The etch step (*O)2Si(OH)2 + H2O(g) + NH3(g) → (*O)Si(OH)3 + *OH + NH3(g) (H2O breaking the Si-O back bond, with NH3 as the proton's relay) on hydroxylated α-quartz SiO₂(0001) (9.7 geminal silanols/nm²) (1.44 nm² cell) was studied in rev-vdW-DF2//r²SCAN+rVV10 (remark: r2SCAN+rVV10 missed its lab check on barriers), where its intrinsic activation barrier (referenced to the adsorbed reactants) equals 1.36 eV, its ΔETS vs. isolated reactants equals 0.25 eV and its reverse activation energy relative to the adsorbed products equals 0.06 eV.